DFT results

Calculations on tetragonal AgPd6Hf (P4/mmm, No. 123) with OFR2 yield a DOS within ~0.4 eV of E_F of 0.785 states/eV per atom. With DFT (LDA), we obtain for a V(Si)^× center in tetragonal Ni2YSiP (I4mm, No. 107) (25-atom host supercell) a DOS within ~0.4 eV of E_F of 0.568 states/eV per atom. Calculations on monoclinic CuNi4 (C2/m, No. 12) with DFT-PBEsol (remark: doubtful: it relaxed to a cell whose proportions differ from the given one's by over 8%) yield a DOS within ~0.4 eV of E_F of 1.413 states/eV per atom, a spin polarization P close to the Fermi level of -55.17 %, a shear modulus (VRH average) of 93.94 GPa, a Young's modulus E in the Hill approximation of 246.3 GPa, a largest on-site spin moment of 0.603 Bohr magnetons and a Hill-averaged Poisson ratio of 0.311. With rMS-RPBEl, we obtain for a Rh(Ni) center in cubic nickel disilicide (Fm-3m, No. 225) (1 in every 8 substituted) a DOS within ~0.4 eV of E_F of 0.267 states/eV per atom. With r2SCAN+SOC, we obtain for a Bi(Sc)^× center (next to 2 Bi, 1 Se and 3 Te) in monoclinic BiSc4Te2Se (P2/m, No. 10) (32-atom host supercell) a DOS within ~0.4 eV of E_F of 0.533 states/eV per atom. With hybrid DFT (HSE06), we obtain for MnCo3Al2 (P-3m1) a DOS within ~0.4 eV of E_F of 0.432 states/eV per atom, a spin polarization P close to the Fermi level of -31.97 % and a largest on-site spin moment of 3.568 Bohr magnetons. Calculations on orthorhombic GaZnMg6 (Amm2, No. 38) with HISS yield a DOS within ~0.4 eV of E_F of 0.321 states/eV per atom. With DFT (r2SCAN), we obtain for a Ge(Al) center in tetragonal Al4CuTi (I4/mmm, No. 139) (dopant: Ge, 6.25%) a DOS within ~0.4 eV of E_F of 0.671 states/eV per atom. Calculations on a La(Ba) center (site 2 of 2) in monoclinic Ba6NO3F2 (C2/m, No. 12) (1 in every 18 substituted) with hybrid DFT (HSE06) yield a DOS within ~0.4 eV of E_F of 0.213 states/eV per atom. With WC, we obtain for a Mo(V) center in hexagonal RhV3Nb2 (P63/mmc, No. 194) (dopant: Mo, 16.7%) a DOS within ~0.4 eV of E_F of 1.091 states/eV per atom. Calculations on cubic CaSr4B3N6 (Im-3m, No. 229) with DFT-PBEsol yield a DOS within ~0.4 eV of E_F of 0.399 states/eV per atom. Calculations on orthorhombic Ni5PdMn4 (Pmmm, No. 47) with DFT-PBEsol yield a DOS within ~0.4 eV of E_F of 0.972 states/eV per atom, a spin polarization P close to the Fermi level of 3.11 %, a highest phonon frequency at q = 0 for the cell used in the calculation of 287.6 1/cm and a largest on-site spin moment of 3.457 Bohr magnetons. Calculations on tetragonal Ru2Sr2O7 (I41/amd, No. 141) with hybrid DFT (HSE06) yield a DOS within ~0.4 eV of E_F of 0.199 states/eV per atom, a spin polarization P close to the Fermi level of -41.82 % and a largest on-site spin moment of 1.792 Bohr magnetons. Calculations on monoclinic MoWZr2S8 (Pm, No. 6) with GFN1-xTB (tight binding) (remark: doubtful: it relaxed to a cell whose proportions differ from the given one's by over 8%) yield a DOS within ~0.4 eV of E_F of 0.559 states/eV per atom. With mBEEF, we obtain for NbV4Pt5 (P4/mmm) a DOS within ~0.4 eV of E_F of 0.717 states/eV per atom. Calculations on a neutral Ga vacancy (site 3 of 3) in La2Ir3AgGa4 (P-4m2) (30-atom cell) with r2SCAN+SOC yield a DOS within ~0.4 eV of E_F of 0.599 states/eV per atom.